Relaxed structures from a DFT study of interstitial O near the interface of amorphous Al2O3 on amorphous InGaZn4O7

They can include metastable forms and reference structures, such as a clean host or a free molecule. Learned potentials proposed many of the starting structures, and made any amorphous part.

A periodic cell (Al104Ga22In22O311Zn88, charge -1, net moment 1 μB), relaxed in HSE06:
547
Lattice="11 11 0 -11 11 0 0 0 25.5228" pbc="T T T"
Zn 3.559 4.397 0.018
Al 3.621 12.345 0.03
Al -7.386 12.352 0.024
Zn 3.578 15.395 0.036
Zn 0.562 1.359 0.175
O -2.461 7.764 0.161
Zn 0.546 12.325 0.154
O -5.493 14.877 0.16
O 5.529 14.902 0.165
O -2.433 18.762 0.168
Al -0.314 4.596 0.318
Zn -0.504 7.913 0.32
Al -0.306 15.59 0.328
Zn 2.222 6.992 0.382
Zn -5.907 8.636 0.363
Zn 5.087 8.637 0.361
Zn 2.249 17.971 0.352
Zn -0.476 18.91 0.42
Ga -4.363 11.499 0.496
Ga 6.655 11.504 0.488
O -4.017 9.729 0.57
O 7.016 9.737 0.564
In -3.432 5.831 0.656
In -3.419 16.829 0.658
O -7.799 8.841 0.767
O 3.204 8.853 0.767
O 3.002 5.613 1.415
O -4.989 7.2 1.421
O 6.016 7.206 1.413
Zn -2.383 13.295 1.405
Zn 8.626 13.303 1.409
O 2.999 16.614 1.424
O -7.047 12.86 1.686
O 3.964 12.861 1.688
O -0.559 1.558 1.821
O -0.565 12.555 1.814
O -3.222 3.986 2.058
O -0.127 4.48 2.103
O 0.892 7.599 2.088
In -3.248 8.459 2.097
In 7.75 8.457 2.101
O -4.133 12.364 2.102
O 6.878 12.364 2.097
O -3.229 14.984 2.054
O -0.13 15.485 2.112
O 0.869 18.605 2.094
In -5.283 14.197 2.255
In 5.728 14.198 2.258
Zn 4.465 6.523 2.369
Zn 4.463 17.525 2.379
Zn 1.37 5.699 2.566
O -2.331 6.598 2.551
Zn -8.631 8.902 2.605
Zn 2.371 8.906 2.606
Zn 1.365 16.706 2.568
O -2.34 17.591 2.551
Zn -0.278 10.9 2.79
Zn 10.724 10.902 2.794
O -1.463 9.367 2.941
O -1.461 20.365 2.941
O -9.316 10.685 3.041
O 1.683 10.689 3.04
Ga -7.941 11.962 3.046
Ga 3.059 11.964 3.043
Zn 0.34 2.801 3.148
Zn 0.335 13.796 3.142
O 4.876 4.876 3.305
O 4.873 15.874 3.305
Zn -0.509 7.692 3.505
Zn -0.512 18.697 3.535
In -2.056 4.831 3.633
O -7.204 7.916 3.62
O 3.802 7.913 3.616
O -4.042 9.579 3.629
O 6.959 9.581 3.628
In -2.061 15.825 3.633
O 2.183 2.45 3.792
O -6.596 11.018 3.844
O 4.404 11.02 3.841
Zn 6.311 11.645 3.849
O 2.181 13.453 3.786
Zn -4.689 11.643 3.853
O 1.964 5.459 4.443
Zn -5.704 8.933 4.441
Zn 5.295 8.934 4.439
O -5.451 13.544 4.359
O 5.56 13.544 4.354
O 1.96 16.465 4.443
In 3.445 3.858 4.633
Ga -2.359 10.002 4.586
Ga 8.64 10.006 4.587
In 3.439 14.861 4.629
O -0.785 3.401 4.678
O -0.787 14.4 4.676
Zn -5.242 5.709 4.835
O -0.729 11.159 4.782
O 10.273 11.158 4.783
Zn -5.242 16.712 4.836
O 0.919 8.376 4.855
O 0.919 19.376 4.864
O -1.033 6.302 5.019
O -1.039 17.302 5.022
Zn 2.607 7.316 5.07
Zn 2.607 18.317 5.077
Zn -9.988 10.319 5.204
Zn 1.01 10.318 5.197
O -3.417 5.016 5.276
O -3.417 16.013 5.28
O -3.329 11.414 5.358
O 7.671 11.417 5.356
O -4.658 7.362 5.56
O 6.345 7.363 5.561
In 0.391 4.829 5.734
Zn -6.738 11.465 5.73
Zn 4.254 11.461 5.729
In 0.387 15.829 5.734
O -2.08 8.62 5.77
O -2.077 19.621 5.766
Ga -2.88 6.858 5.905
Zn -1.584 12.526 5.948
Zn 9.421 12.536 5.941
Ga -2.879 17.858 5.906
O -6.358 15.634 6.088
O 4.638 15.632 6.083
O -5.907 9.736 6.199
O 5.09 9.736 6.194
O -8.591 11.222 6.209
O 2.402 11.22 6.207
In -4.552 14.214 6.185
In 6.45 14.212 6.181
In -0.262 7.929 6.583
In -0.264 18.932 6.594
O 1.805 3.583 6.679
O 1.797 14.581 6.677
O 3.24 7.728 6.845
O 3.242 18.729 6.849
Zn -4.364 10.796 6.919
Zn 6.628 10.803 6.913
Zn 1.522 1.661 7.041
O -5.624 12.452 7.023
O 5.367 12.454 7.017
Zn 1.514 12.655 7.042
O -2.811 13.453 7.149
O 8.193 13.457 7.143
Zn -5.676 8.13 7.238
Zn 5.318 8.132 7.237
O 0.558 6.158 7.417
O 0.557 17.158 7.419
O 0.724 9.468 7.48
Zn -8.236 9.586 7.456
Zn 2.752 9.581 7.458
O 0.733 20.468 7.481
O -0.296 1.467 7.602
O -0.303 12.463 7.609
O -2.27 6.904 7.725
O -2.267 17.913 7.728
Zn 4.685 5.113 7.978
Zn 4.687 16.114 7.971
Zn 2.324 6.782 8.236
O -4.74 15.044 8.191
O 6.26 15.043 8.184
Zn 2.325 17.786 8.238
Ga 1.972 3.835 8.535
O -5.401 6.753 8.539
O 5.599 6.756 8.541
O -4.224 9.643 8.46
O 6.758 9.649 8.453
Ga 1.97 14.832 8.531
Zn -1.287 2.859 8.562
Zn -6.754 12.179 8.584
Zn 4.237 12.177 8.581
Zn -1.292 13.857 8.561
Zn 0.038 10.82 8.665
Zn 0.038 21.826 8.652
Zn -3.686 5.626 8.842
Zn -3.998 13.373 8.814
Zn 7.006 13.375 8.808
Zn -3.688 16.632 8.839
O -7.158 10.297 8.923
O 3.826 10.296 8.924
O -8.432 13.121 8.899
O 2.554 13.115 8.894
Zn -0.747 5.717 8.963
Zn -0.749 16.722 8.963
O 3.117 5.122 9.118
In -2.657 8.505 9.149
In 8.324 8.52 9.143
O 3.116 16.121 9.109
O 0.397 4.007 9.428
O -2.207 4.467 9.358
O 0.4 15.012 9.431
O -2.209 15.469 9.351
O -1.495 10.124 9.712
O 9.506 10.126 9.703
O 2.345 7.738 9.851
O -5.309 12.41 9.941
O 5.69 12.409 9.927
O 2.361 18.736 9.859
Zn -5.282 10.239 10.105
Zn 5.695 10.241 10.102
O -2.433 13.045 10.092
O 8.565 13.042 10.079
O -0.555 7.124 10.27
O -9.815 10.957 10.252
O 1.162 10.959 10.275
O -0.542 18.126 10.274
O -3.458 7.086 10.418
Zn -5.463 7.272 10.403
Zn 5.526 7.27 10.407
O -3.46 18.093 10.415
In -8.142 9.608 10.692
In 2.837 9.604 10.698
Ga -2.427 11.37 10.835
Ga 8.568 11.375 10.835
In -8.842 12.684 10.979
In 2.139 12.688 10.981
Ga -2.569 3.677 11.128
Ga 1.087 7.252 11.071
Ga -2.572 14.684 11.122
Ga 1.095 18.264 11.071
O -6.23 8.84 11.241
O 4.756 8.836 11.242
Zn 3.472 16.109 11.235
Zn 3.452 5.11 11.267
O 6.607 14.902 11.346
Zn 0.407 4.394 11.408
Zn -0.222 9.947 11.443
O -3.816 10.39 11.391
O 7.181 10.379 11.371
Ga -5.59 13.474 11.406
Ga 5.403 13.484 11.381
O -4.39 14.896 11.365
Zn 0.408 15.403 11.401
Zn -0.204 20.977 11.406
O -7.29 14.185 11.512
O 3.699 14.186 11.476
Zn -2.015 6.935 11.746
Zn -2.015 17.96 11.732
O -7.505 11.31 11.818
O 3.498 11.322 11.787
O -1.395 4.924 11.88
O -6.052 6.141 11.949
O -1.399 15.943 11.854
O 4.946 6.141 11.958
O 1.204 19.812 12.049
O 0.742 2.637 12.143
O 1.697 5.767 12.059
O 1.205 8.792 12.054
O 1.712 16.773 12.058
O -1.209 11.425 12.191
O 9.803 11.427 12.171
O 0.723 13.655 12.158
O -1.57 8.646 12.644
O -1.592 19.649 12.661
Zn -4.522 5.296 12.781
Zn -4.531 16.295 12.795
O -2.56 2.596 12.864
O -2.536 13.651 12.906
Zn -6.254 7.852 12.984
Zn 4.731 7.851 12.99
Zn -3.22 9.592 13.05
Zn 7.744 9.583 13.037
Ga -0.809 1.979 13.132
O -5.36 12.625 13.135
O 5.628 12.646 13.116
Ga -0.814 12.977 13.131
Al -6.872 11.539 13.419
Al 4.126 11.552 13.387
O -2.994 6.232 13.6
O -3.006 17.24 13.624
Zn 0.021 8.538 13.749
Zn 0.026 19.578 13.701
Zn -1.333 16.305 13.811
Zn -1.288 5.317 13.869
O 3.012 7.541 13.915
O 3.023 18.541 13.889
Al 2.023 17.081 14.044
Zn 1.561 2.682 14.136
Al 2.001 6.103 14.145
O -4.661 8.323 14.113
O 6.34 8.332 14.111
Ga -3.886 13.412 14.128
Ga 7.114 13.413 14.109
Zn -6.707 14.275 14.098
Zn 4.314 14.258 14.082
O 3.181 12.675 14.245
Zn 1.562 13.707 14.159
O 2.742 15.445 14.243
O -0.477 3.65 14.324
O 2.691 4.446 14.279
O 0.244 6.657 14.345
O -6.769 9.996 14.346
O 4.261 10.014 14.29
O -7.811 12.676 14.267
O 6.19 15.064 14.343
O 0.246 17.677 14.257
O 0.201 1.216 14.42
O -0.435 14.779 14.402
O -4.827 15.058 14.35
O 0.162 12.307 14.471
O -3.783 10.636 14.626
O 7.209 10.647 14.613
O 1.284 9.729 14.717
Al 2.872 8.986 14.905
O 1.243 20.619 14.852
Al -3.412 7.321 14.955
Al -8.136 8.927 14.954
Al -3.444 18.318 14.986
Al -5.206 9.763 15.264
Al 5.787 9.765 15.264
Al -10.634 10.986 15.573
Al 0.375 11.01 15.554
O -1.939 7.9 15.727
O -3.199 12.879 15.774
O 7.793 12.892 15.762
O -1.968 18.812 15.857
O 4.322 5.656 16.029
O -1.269 10.432 15.96
O 9.707 10.412 15.968
Al -2.854 11.168 15.999
Al 8.124 11.184 15.985
O 4.378 16.691 16.024
O 1.861 17.028 16.01
Al -0.306 3.673 16.052
O 1.828 6.027 16.114
Al -0.225 14.774 16.119
Al -5.11 15.77 16.069
Al 5.914 15.767 16.063
Al 0.218 17.709 16.079
Al 2.935 4.405 16.182
O -4.104 6.356 16.246
O -6.427 14.227 16.17
O 4.581 14.233 16.158
Al 2.986 15.434 16.155
O -4.24 17.384 16.217
O 1.455 3.244 16.27
Al 0.141 6.675 16.259
O 1.51 14.27 16.272
O -1.029 5.296 16.37
O 3.315 8.556 16.537
O -7.82 8.42 16.6
O -5.684 11.159 16.568
O 5.328 11.157 16.565
O -0.863 16.422 16.616
O -4.652 8.893 16.707
O 6.423 8.918 16.703
O 0.56 8.485 16.78
Al -1.217 8.926 16.947
O -3.635 4.131 17.005
O 0.966 11.546 17.036
O -3.589 15.159 16.976
Al -1.282 19.954 16.976
O -10.087 11.523 17.072
Al -6.169 12.774 17.129
Al 4.835 12.776 17.119
O 0.326 19.195 17.081
O -1.154 2.789 17.248
O -1.15 13.888 17.254
Al 3.503 6.424 17.434
Al 3.495 17.498 17.399
Al -2.501 5.407 17.483
Al 1.633 13.008 17.54
Al -3.036 13.519 17.529
Al 7.945 13.517 17.545
Al 1.597 1.995 17.552
Al -2.415 16.337 17.565
O -3.271 11.016 17.735
O 7.738 11.055 17.737
Al 6.423 7.449 17.778
Al -4.596 7.472 17.812
Al 2.083 8.756 17.763
Al 1.92 19.66 17.839
O -0.601 7.234 17.931
O 3.078 15.729 17.939
O 3.073 4.689 17.971
Al 6.089 10.248 17.983
Al -4.913 10.256 17.984
O -7.727 12.537 17.956
O 3.296 12.546 17.969
O -4.835 13.349 18.205
O 6.15 13.319 18.22
O 5.03 6.542 18.436
O -5.998 6.576 18.435
O -3.213 17.582 18.548
O -3.27 6.59 18.593
O 2.451 7.263 18.581
O -1.431 9.507 18.63
O 2.405 18.197 18.626
O -1.529 20.445 18.671
O 1.082 2.938 18.946
O -8.777 10.036 18.853
O 2.221 10.063 18.871
O 1.094 13.946 18.931
O -1.83 4.596 19.037
Al -0.819 3.09 19.094
O -5.03 8.833 19.081
O 5.99 8.811 19.068
O -2.203 12.886 19.09
O 8.764 12.925 19.134
Al -0.801 14.06 19.116
O -1.821 15.571 19.122
Al 8.939 11.161 19.247
Al -2.016 11.116 19.272
O 5.087 11.119 19.342
O -5.905 11.15 19.333
Al -7.665 11.342 19.261
Al 3.325 11.361 19.288
Al 2.507 4.167 19.53
Al -0.818 8.127 19.549
Al 2.509 15.188 19.489
Al -5.252 14.094 19.724
Al 5.728 14.094 19.724
O -4.562 4.682 20.052
O 1.15 5.324 20.055
Al -2.819 5.615 20.144
Al -5.809 5.933 20.069
Al 5.204 5.932 20.081
O -7.046 14.096 20.127
O 3.934 14.104 20.117
O -4.541 15.689 20.062
O 1.14 16.297 20.076
Al -1.005 19.521 20.066
O 0.775 8.384 20.173
Al -2.82 16.629 20.154
O 0.721 19.419 20.15
Al 2.065 6.988 20.311
O -0.315 11.308 20.277
O 10.673 11.269 20.263
Al 2.029 17.961 20.335
Al 1.115 10.141 20.442
Al -9.822 10.152 20.428
O -1.654 6.969 20.451
O -1.69 18.018 20.462
O 3.582 5.579 20.629
Al -5.964 8.644 20.567
Al 5.07 8.644 20.57
O -3.234 10.8 20.56
O 7.759 10.811 20.562
O 3.572 16.578 20.636
O -8.555 11.425 20.792
O 2.427 11.434 20.805
O -0.486 3.067 20.938
Al -4.874 11.338 20.874
Al 6.109 11.349 20.867
O -7.693 8.333 20.975
O 3.354 8.32 20.974
O -0.469 14.044 20.957
O -5.155 7.16 21.18
O 5.881 7.153 21.188
O -5.072 13.068 21.151
O 5.898 13.069 21.153
Al 0.549 4.41 21.408
Al 0.575 15.367 21.43
Al -0.259 1.462 21.654
O -1.431 9.192 21.678
O -5.715 9.987 21.654
O 5.323 9.981 21.668
Al -0.251 12.445 21.683
O -1.478 20.2 21.651
Al -6.704 13.618 21.853
Al 4.254 13.633 21.855
O 2.162 3.79 22.015
O -2.651 5.591 22.004
O -2.615 16.547 22.023
O 1.853 6.646 22.129
Al -1.935 7.428 22.117
O 2.19 14.765 22.05
O 1.839 17.638 22.138
Al -2.561 10.46 22.212
Al 8.414 10.506 22.23
Al -1.969 18.297 22.19
O -10.049 10.079 22.361
O 0.971 10.081 22.366
Al 3.279 5.337 22.495
O -1.76 12.131 22.53
O 9.241 12.144 22.521
Al 3.289 16.338 22.505
Al -8.653 11.327 22.578
Al 2.349 11.321 22.581
Al -8.014 8.067 22.744
Al 2.993 8.063 22.741
O -7.039 12.148 22.773
O 3.962 12.147 22.778
O -6.286 15.074 22.821
O 4.714 15.082 22.823
O 1.067 1.631 22.914
O -0.221 4.844 22.954
O 7.642 7.925 23.017
O -3.366 7.959 22.984
O -4.17 11.321 22.978
O 6.847 11.34 22.996
O 1.069 12.626 22.952
O -0.208 15.82 22.968
Al -5.008 7.219 23.061
Al 5.985 7.21 23.083
O -6.779 6.827 23.156
O 4.226 6.817 23.155
Al -2.06 4.656 23.325
O -0.566 7.494 23.296
Al -0.404 9.319 23.311
Al -2.042 15.579 23.339
O -0.557 18.496 23.264
Al -5.929 10.562 23.378
Al 5.073 10.567 23.383
O -3.441 14.375 23.4
O 7.563 14.406 23.395
Al -0.383 20.312 23.361
O -7.743 9.848 23.48
O 3.274 9.841 23.479
Al -3.103 12.645 23.538
Al 7.906 12.688 23.538
Al 0.825 6.37 23.639
Al 0.824 17.359 23.649
Al 1.637 3.28 23.745
Al 1.652 14.271 23.774
O -2.048 9.972 23.922
O 8.967 9.952 23.892
Al -4.955 15.21 24.003
Al 6.049 15.23 23.996
O 2.277 5.088 24.071
O -5.249 8.867 24.08
O 5.766 8.865 24.087
O 2.286 16.097 24.089
O -4.457 5.89 24.206
O 1.957 7.863 24.215
O -4.456 16.87 24.215
O 1.944 18.869 24.211
Al -3.31 8.899 24.533
Al 7.704 8.892 24.548
O -8.004 13.736 24.752
O 3.022 13.741 24.764
O 0.301 9.548 25.047
Al -8.879 9.572 24.991
Al 2.119 9.57 24.98
O 0.382 3.175 25.074
O -1.926 4.77 25.115
O -5.957 11.415 25.074
O 5.054 11.412 25.079
O 0.399 14.168 25.099
O -1.919 15.743 25.12
O 0.301 20.534 25.072
O -3 12.479 25.266
O 8.019 12.49 25.262
O 0.355 6.158 25.415
O 0.349 17.158 25.417
O -8.83 11.322 25.49
O 2.179 11.32 25.485
